Calculated properties

orthorhombic Gd3In3Pd2Rh4 (No. 44) was studied in MVS, where its mean density of states in a window of roughly ±0.4 eV centred on EF equals 0.542 states/eV per atom, its degree of spin polarisation around EF equals 6.01 % and its highest spin magnetic moment among all atomic sites equals 6.848 Bohr magnetons.

Within rVV10, orthorhombic S3Ta6Te (No. 38) is found to have a mean density of states in a window of roughly ±0.4 eV centred on EF of 0.573 states/eV per atom, a modulus of rigidity (Hill average) of 38.38 GPa, an isotropic Young's modulus in the Voigt–Reuss–Hill (VRH) scheme of 96.04 GPa, a maximum zone-centre vibrational frequency of the computational cell of 290.2 1/cm and a Poisson's ratio (Voigt–Reuss–Hill average) of 0.251.

trigonal B2HgN8Si8 (No. 164) was studied in LDA, where its mean density of states in a window of roughly ±0.4 eV centred on EF equals 0.458 states/eV per atom.

tetragonal Hf3Se2 (No. 139) was studied in LDA (VWN), where its mean density of states in a window of roughly ±0.4 eV centred on EF equals 0.408 states/eV per atom.